Task: estimate the r²SCAN with HSE06 band edges result for arsenic incorporated on the sulfur sublattice (As$_\text{S}$) in Nd10 S19 (space group #86) (8g site at (0.08, 0.61, 0.75)) (remark: further charges may be stable; 4f levels left out).
Answer: (+/−) level relative to the valence band maximum 0.50 eV and (+/−) level's depth below the conduction band minimum 0.69 eV

Q: What does PBE0 give for a silicon-on-hafnium antisite adjacent to nitrogen incorporated on the oxygen sublattice (Si$_\text{Hf}$–N$_\text{O}$) in zircon-type hafnium orthosilicate (remark: N_O–Si_Hf(+4) may not be converged)?
A: The (4+/3+) level relative to the valence band maximum is 1.15 eV.